Formula & Symmetry & Case & Method & Result \\
\hline
SrCu$_2$O$_2$ & I4$_1$/amd, No. 141 & +0.5% (001) biaxial strain & PBEsol & energy relative to the unstrained cell 0.129 meV/atom; mean in-plane stress, positive in tension 0.477 GPa \\
indium tantalate & Cmmm, No. 65 & applied [010]–[100] shear of +3% & PBEsol & energy relative to the unstrained cell 0.918 meV/atom; shear stress 0.799 GPa \\